[SOGGA11] LaScZn4 (P6/mmm): ΔH_f = -0.38 eV atom⁻¹